First-principles data

At the vdW-DF2 level, Hf replacing Lu (HfLu) in Fr1 Lu1 S2 (P63/mmc) (1 out of 8) (remark: doubtful) shows a net spin magnetic moment per cell of 0.333 μ_B and a highest spin magnetic moment among all atomic sites of 0.100 μ_B.
At the GGA-PBEsol level, Ac1 La1 Te4 Tl2 (P2/m) (remark: doubtful) shows an electron band mass of 0.62 m0.
At the GGA-PBEsol level, Ag1 Ga3 La2 Pd4 (P-4m2) (remark: doubtful: the k-mesh, or the interpolation on it, may be too coarse) shows an average DOS within approximately ±0.4 eV of the Fermi level of 0.574 states/eV per atom.
According to r²SCAN, a (101)-oriented surface of La4 Sr1 (I4/mmm) (slab thickness = 11.0 Å) (remark: doubtful) has an average DOS within approximately ±0.2 eV of the Fermi level of 1.737 states/eV per atom.